DFT results

| Formula | Symmetry | System | Method | Remark | Result |
|---|---|---|---|---|---|
| a (111) superlattice of perovskite SrTiO3 and SrZrO3 | - | 3 and 1 cation planes in turn, stress-free, space group P-1, pseudocubic axes a ≤ b ≤ c, single domain at 0 K and fixed strain | DFT (PBEsol) | the same calculation in r2SCAN+rVV10 missed its lab check; omits the quantum motion that keeps real SrTiO3 non-polar | mean static permittivity 730; static permittivity normal to the layers 183; static permittivity along a 494; static permittivity along b 1100; static permittivity along c 610 |
| Si(100)-(2×1):H with one H per dimer atom | - | reaction RuO4 → RuO3* + O* (with further changes of bonds, opening one of the surface's Si-Si bonds, with one of its O inserted into a bond of the surface), cell footprint 1.18 nm² | r²SCAN+rVV10 | this method missed its lab check on barriers; a higher saddle may lie on the way; a spin crossing wasn't calculated; a structure isn't fully relaxed; an unconfirmed saddle; other bonds change too; the path was followed in a higher electronic state | transition-state energy (relative to the separated reactants) -4.19 eV; largest barrier from a minimum on the path itself 0.45 eV |
| amorphous InGaZnO4 (cooled at 3 K/ps) | - | Ga atom (neighbours O at 1.89, 1.90, 1.96 and 2.30 Å; nearest metal Zn at 2.78 Å; 1.51 Å from the defect) with the most spin in its sphere at an O vacancy (charge +1; the missing O was bonded to 1 Ga and 2 Zn; nearest metals Ga at 1.5 Å, Zn at 2.0 Å, Zn at 2.0 Å, Ga at 2.9 Å and Ga at 3.0 Å) | HSE06 on r²SCAN geometries | not checked against measurements; a learned potential made the glass; this method's Ga and In couplings were 30 to 70% too small in two measured radicals; the isotropic part lacks core polarization; this form is never the stable one in HSE06 | isotropic ⁶⁹Ga hyperfine coupling 2028 MHz; principal ⁶⁹Ga hyperfine value (smallest in size) 1960 MHz; principal ⁶⁹Ga hyperfine value (middle in size) 1964 MHz; principal ⁶⁹Ga hyperfine value (largest in size) 2159 MHz |
| substrate-free ZrO2 film 6 cation layers thick, cut parallel to the (001) plane of the tetragonal P42/nmc crystal | - | indexed with a = 3.6 Å, b = 3.6 Å, c = 5.2 Å, clean slab biaxially strained by +1.5% | HSE06 on r²SCAN+rVV10 geometries | not checked against measurements | energy of the equally strained crystal that it was cut from relative to the bulk monoclinic (P21/c) phase without strain 129.9 meV per cation |
| tetragonal O3SrTi | - | titanium–oxygen divacancy, charge -2, on the O site with 2 Ti at 1.96 Å and 4 Sr at 2.67 to 2.85 Å, atom: O with 1 Ti at 1.78 Å and 4 Sr at 2.57 to 2.74 Å, 2.1 Å from the defect | PBEsol ΔSCF on r²SCAN geometries | such values missed their lab check | core-level O 1s binding-energy shift (relative to the same site in the perfect crystal) -0.45 eV; core-level O 1s binding-energy shift (relative to the mean over O's sites in the perfect crystal) -0.44 eV |
| reactant complex of the gas-phase oxidative addition Ru(CH3)Cp(CO) + Si2H6 → Ru(SiH3)2(CH3)Cp(CO) | - | spin multiplicity 1 | r²SCAN-D4//ωB97X-D3(BJ) | not checked against measurements | enthalpy at 298 K relative to the separated reactants -165.8 kJ/mol |
| gas-phase dissociation Ru(CO)4(SMe2) → Ru(CO)3(SMe2) + CO | - | - | PBE0-D3(BJ)//ωB97X-D3(BJ) | not checked against measurements | bond dissociation energy at 0 K 1.31 eV |
| RuOF3 adsorbed on Ru(0001) | - | - | RPBE//rev-vdW-DF2 | the same calculation in rev-vdW-DF2 missed its lab check on binding energies | harmonic free energy of adsorption at 10 Pa (200 °C) -1.61 eV; harmonic free energy of adsorption at 10 Pa (300 °C) -1.31 eV; harmonic free energy of adsorption at 10 Pa (400 °C) -1.02 eV |
| H2 on the mixed aluminum/scandium-terminated Al3Sc (111) surface | - | - | detailed balance with unit sticking on RPBE//rev-vdW-DF2 | the same calculation in rev-vdW-DF2 missed its lab check on binding energies | log10 of the desorption rate constant in s⁻¹ (200 °C) 13.8; log10 of the desorption rate constant in s⁻¹ (300 °C) 13.8; log10 of the desorption rate constant in s⁻¹ (400 °C) 13.8 |
| rhombohedral Al2O3 | #167 | cleavage along the (10-10) plane, corundum structure, cleaved between layers 1.15 Å apart, both surfaces O-terminated | r²SCAN+rVV10 on r²SCAN geometries | not checked against measurements; may depend on the slab's thickness | relaxed work of separation (both faces together, in the 1×1 cell) 5.41 J/m² |
| B-Nb2O5 | - | interstitial carbon | r²SCAN with HSE06 band edges + a polaron self-interaction correction | a lower state may be missing; such peaks were too low in GaN | emission peak if radiative (hole capture at charge +3) 2.38 eV |
| Si40C44H60 model of a-SiC:H at 42 at% H | - | reaction Si-H + H2 → Si-H + H2 of one molecule with one Si-H bond, at one 1.48 Å bond picked as typical, with the attacked Si bonded to H at 1.48, C at 1.84, C at 1.88 and C at 1.95 Å, and the leaving H to 1 Si, at the transition state | r²SCAN+rVV10 | the glass is a bond-switching model; other bonds change too | imaginary wavenumber with the rest of the glass held still 1226 cm-1; distance from the attacked Si to the leaving H 1.74 Å; distance from the attacked Si to the molecule's attacking H 1.71 Å; distance from the molecule's attacking H to the transferred H 1.18 Å; distance from the leaving H to the transferred H 0.94 Å |
| orthorhombic Si2Ti | #70 | free-standing (001) slab, 0.64 nm thick,, cell axes a, b, c in order of increasing length, atomic layers: 3, adsorbate: ordered atomic O on the top side, areal density: 5.1 atoms/nm² | PBEsol on rescaled r²SCAN geometries | not checked against measurements | adsorption energy per O atom (against ½ O2, negative if bound, without zero-point energy) -3.72 eV |
| gaseous Se(NH2)(OiPr) | - | name: amido(isopropoxo)selenium | r²SCAN-D4//ωB97X-D3(BJ) | not checked against measurements; the ion is at best metastable | adiabatic ionization energy 7.74 eV |
| reaction PtCl2(CO)(g) → PtCl2(g) + CO(g) | - | - | ωB97M-V//ωB97X-D3(BJ) | not checked against measurements | bond dissociation energy at 0 K 1.49 eV |
| amorphous Ga-Zn oxide (Ga:Zn = 1:2) | - | O atom (bonded to 1 Ga and 2 Zn; 3.18 Å from the defect) at interstitial H (charge -1; as H on metal; nearest metals Zn at 1.6 Å, Zn at 1.6 Å, Zn at 2.6 Å, Zn at 2.8 Å and Zn at 3.5 Å) | DFT (r2SCAN) | not checked against measurements; a learned potential made the glass; usually not the lowest form at this charge; includes a lasting rearrangement of the glass; without the cell's charged background, about 0.2 eV higher per unit of positive charge; with the core hole its sign may differ | initial-state O 1s binding-energy shift (relative to its element's mean in the defect-free film) -0.58 eV; initial-state O 1s binding-energy shift (relative to the same atom without the defect) -0.41 eV |
| gas-phase dissociative electron attachment e⁻ + CoCl2(PMe3) → CoCl(PMe3) + Cl⁻ | - | - | r²SCAN-D4//ωB97X-D3(BJ) | not checked against measurements | thermochemical threshold energy at 0 K 0.02 eV |
| one Bi atom on free-standing graphene with a six-atom hole (one ring) | - | - | rev-vdW-DF2 on r²SCAN+rVV10 geometries | the same calculation in r2SCAN+rVV10 missed its lab check; the top is a crossing of two electronic states | energy relative to the free atom (at the transition state for passing through) -5.70 eV; energy relative to an adatom on the pristine sheet (at the transition state for passing through) -5.52 eV |
| bare (111) face of copper | - | reaction C6H13S* + H2 → HexSH + H* at a full inhibitor layer of hexanethiol (bound by HexSH → C6H13S* + ½ H2; 6.1 per nm²), cell footprint 1.48 nm² | r²SCAN+rVV10 | this method missed its lab check on layers' densities and losses; a higher saddle may lie on the way | transition-state energy (relative to the separated reactants) 1.19 eV; largest barrier from a minimum on the path itself 0.84 eV |
| near-interfacial H_i defect in an a-HfO2/a-InGa3Zn2O8 stack | - | host a-InGa3Zn2O8, depth from interface 1: 0.9 Å, bonded neighbors: 1 O at q = +1, 1 O at q = -1 | HISS | one site in one model; one charge is only metastable; the glass itself may hold the carrier; includes a wider rearrangement of the stack; the H stays a proton, with its electrons on the stack's own atoms; the same calculation in HSE06 missed its lab check | transition level above valence band of amorphous InGa3Zn2O8 (+1/-1) 4.70 eV |
| monoclinic Ga2O3 | - | arsenic substitutional on oxygen, O sublattice position coordinated by 3 Ga atoms, mean separation 1.87 Å, total spin magnetization 0 μB (charge state +1), 1 μB (charge state 0), metastable state of the 0 defect | HISS | one charge is never the lowest (negative U); the host also self-traps holes; such values missed their lab check | emission width at 0 K (hole capture at charge 0) 0.54 eV |
| acetylacetone (enol) adsorbed on a free monolayer of h-BN | - | adsorbed as the whole molecule, 0.74 per square nanometre | HSE06-D3//r²SCAN+rVV10 | not checked against measurements | adsorption energy (negative if bound) -0.53 eV |
| cubic Mo3Si | #223 | native silicon interstitial | RPBE | not checked against measurements; its lowest form is Si on Mo's site plus Mo interstitial | effective formation energy (stoichiometric crystal at 300 °C) 5.88 eV; binding energy (positive if they attract) (Si on Mo's site and Mo interstitial) 3.07 eV |
| zinc-blende ZnSe | F-43m | interstitial Ni | r²SCAN with HSE06 band edges | a lower state may be missing; such peaks were too low in GaN | emission peak if radiative (hole capture at charge 0) 1.06 eV |
| GaN (wurtzite), Zn content 25% and Zr content 25% of cation sites | - | unstressed, one Ga24Zn12Zr12N48 SQS, uniform polarity inversion across the flat-layer hexagonal state | DFT (r2SCAN) | not checked against measurements | switching barrier 200.0 meV per formula unit; energy of the reversed state relative to the start, with the dopants left in place -2.1 meV per formula unit; spontaneous polarization (half the charge switched along c) 112.2 μC/cm² |
| amorphous In-Ga-Zn oxide (In:Ga:Zn = 4:2:3) | - | O atom (bonded to 2 In and 1 Zn; 3.51 Å from the defect) at an O vacancy (charge 0; the missing O was bonded to 3 In and 1 Zn; nearest metals Zn at 1.8 Å, In at 2.1 Å, In at 2.6 Å, In at 2.7 Å and Ga at 3.1 Å) | LAK on r²SCAN geometries | such values missed their lab check; a learned potential made the glass | quadrupole coupling C_Q of ¹⁷O 1.99 MHz |
| hydroxylated α-cristobalite SiO2(101) (single silanols, 4.9 OH/nm²) | - | Si atom (in Cl5Si2; bonded to 3 Cl and Si) of the adsorbed product of the step O-H* + Si2Cl6 → O-Si(SiCl3)Cl2* + HCl (SiCl3 = trichlorosilyl), θ = 0.61 nm⁻² | r²SCAN ΔSCF on r²SCAN+rVV10 geometries | its lab check passed, but had no case like this; the product may have lower forms | core-level Si 2p3/2 binding energy (from the vacuum level of the adsorbate-free surface, calibrated to one measured line) 108.77 eV; core-level Si 2p3/2 binding-energy shift (relative to the substrate's own line) 0.13 eV; initial-state part of the Si 2p3/2 shift (relative to the substrate's own line) 0.96 eV; final-state (screening) part of the Si 2p3/2 shift (relative to the substrate's own line) -0.83 eV |
| acetone adsorbed on hydroxylated monoclinic HfO2(-111), with 2.3 terminal OH and 2.3 bridging OH per nm² | - | adsorbed as the whole molecule, 0.76 per square nanometre | r²SCAN+rVV10 | not checked against measurements; a bond of the surface opens | adsorption energy (negative if bound) -1.34 eV |
| bare (110) face of tungsten | - | MoOCl4 adsorbed on a full inhibitor layer of butylphosphonic acid (bound by BuPO3H2 → PC4H10O3* + ½ H2; 5.4 per nm²), 1.48 nm² slab cell, gas phase at 10 Pa | transition-state theory on optB88-vdW//r²SCAN+rVV10 | not checked against measurements; each molecule is taken to wait as the bound ion; the adsorbed precursor is ionized, so this holds only at about one per cell; with estimated vibrations | log10 of the equilibrium fractional coverage by the intact molecule, ignoring reactions (400 °C) 0.0 |
| dissociation of Al(acac)Cl* into Al(acac)* and Cl* on Al/Rh-terminated RhAl(110) | - | acac: acetylacetonate | harmonic transition-state theory on rev-vdW-DF2 | this method missed its lab check on barriers | log10 of the forward rate constant in s⁻¹ (200 °C) 9.5; log10 of the forward rate constant in s⁻¹ (300 °C) 10.6; log10 of the forward rate constant in s⁻¹ (400 °C) 11.3; log10 of the backward rate constant in s⁻¹ (300 °C, per site at unit coverages) 10.3 |
| a free-standing (001) film of 6 cation layers cut from polar orthorhombic (Pca21) Hf0.5Zr0.5O2 | - | polar axis c, Hf and Zr in alternate planes, with 1 × (O replaced by 2 F) on each face per 26 Å² cell, faces named by its polarization as cut | r²SCAN+rVV10 | not checked against measurements; the film left that phase as it relaxed, and what it became depends on the search | mean cation Bader charge in cation layer 1 (counted from the polarization's positive face) 2.68 e; mean cation Bader charge in cation layer 2 (counted from the polarization's positive face) 2.66 e; mean cation Bader charge in cation layer 3 (counted from the polarization's positive face) 2.66 e; mean cation Bader charge in cation layer 4 (counted from the polarization's positive face) 2.66 e; mean cation Bader charge in cation layer 5 (counted from the polarization's positive face) 2.66 e; mean cation Bader charge in cation layer 6 (counted from the polarization's positive face) 2.68 e |
| Hf0.5Zr0.5O2 with the monoclinic P21/c structure, Ba acceptors on 6.25% of the cation sublattice, O-site vacancies (3.12%) providing charge compensation | - | film constrained in plane to the (001) net of the polar phase, biaxially strained by +2%, own lowest-energy orientation, alloy modeled by one Hf15Zr15Ba2O62 SQS | DFT (r2SCAN) | not checked against measurements | mean static permittivity (at fixed strain) 19.3; static permittivity normal to the film (at fixed strain, with its long axis in the film's plane and its twofold axis in the film's plane) 21.1; mean optical permittivity 4.63; lowest principal static permittivity (at fixed strain) 16.6; middle principal static permittivity (at fixed strain) 19.9; highest principal static permittivity (at fixed strain) 21.4 |